First-principles data

crystal & space group & system & theory & remark & result & experiment \\
\hline
rhombohedral Ga$_2$TeS & R3m, #160 & - & PET-MAD-S 1.6+D3(BJ) (machine-learned potential) & without LO-TO splitting & top optical phonon 312 cm⁻¹ & - \\
La2YScO6 & P21/c & +0.8% biaxial strain in the (001) plane & MACE-MPA-0+D3(BJ) (machine-learned potential) & - & volume 14.3 Å³ per atom & - \\
orthorhombic Mo$_2$IrCo$_5$ & Amm2, #38 & - & r²SCAN & - & lattice constant a 4.170 Å; lattice constant b 5.191 Å; lattice constant c 8.898 Å; density 11.70 g/cm³; mean distance to the nearest neighbour 2.511 Å & - \\
MnFeNi6 & P4/mmm & +1.2% shear strain between [110] and [001] & PBEsol & - & net moment 1.20 μB per atom & - \\
rhombohedral MgNb$_2$Pt$_4$Zn & R-3m, #166 & - & HSE06 & - & density of states within about 0.2 eV of the Fermi level 0.467 states/eV per atom & - \\
tetragonal CsK$_2$AsO$_4$ & I-42m, #121 & uniaxial strain ∥ [110]: +0.5% & HSE06 & - & volume 20.6 Å³ per atom & - \\
orthorhombic Pt$_3$Ir$_2$PdNi$_6$ & Pmm2, #25 & - & HSEsol & - & net moment 0.65 μB per atom & - \\
NaCl-type CsH & - & - & HSE06@PBE & - & calculated band gap 3.16 eV & band gap 4.4 eV (at zero pressure) \\